| Formula | Symmetry | System | Functional | Remark | Surface energy [J/m^2] |
|---|---|---|---|---|---|
| tetragonal Ba2O | No. 129 | (100)-oriented surface, 12.6 Å film | HSE06 | doubtful: it includes the strain energy of another functional's geometry | 0.26 |
| tetragonal Ir2NiO6 | No. 136 | (001)-oriented surface, 4.6 Å film | HSE12s | doubtful: it includes the strain energy of another functional's geometry | 2.85 |
| MgCdZnS3 | Imm2 | (100) surface, 7.9 Å film | PBEsol | - | 0.51 |
| La4Ag3Cu | P4/mmm | (110) surface, 10.5 Å film | HSE06 | doubtful: it includes the strain energy of another functional's geometry | 0.77 |
| hexagonal Mg2IrAl3 | No. 194 | (10-10)-oriented surface, 13.6 Å film | MS-PBEl | doubtful: it includes the strain energy of another functional's geometry | 0.97 |
| Ta5WMo6 | Immm | (001) surface, 6.8 Å film | PBEsol | - | 3.16 |
| orthorhombic HfWO4 | No. 65 | (100)-oriented surface, 6.8 Å film | SevenNet-0 (machine-learned potential) | - | 0.98 |
| hexagonal HfAuAl | No. 189 | (10-10)-oriented surface, 17.5 Å film | MACE-MPA-0 (machine-learned potential) | - | 1.72 |
| ScHfP2 | R-3m | (10-10) surface, 5.3 Å film | PET-MAD-S 1.6 (machine-learned potential) | - | 2.02 |
| monoclinic Ag2SiTe3 | No. 14 | (010)-oriented surface, 3.6 Å film | optB88-vdW | doubtful: it includes the strain energy of another functional's geometry | 0.35 |
| MgPd2Ga | Fm-3m | (110) surface, 8.7 Å film | PBEsol | - | 1.18 |
| tetragonal MoPt5Cu4 | No. 123 | (110)-oriented surface, 7.8 Å film | r²SCAN+D3(BJ)-ATM | - | 2.39 |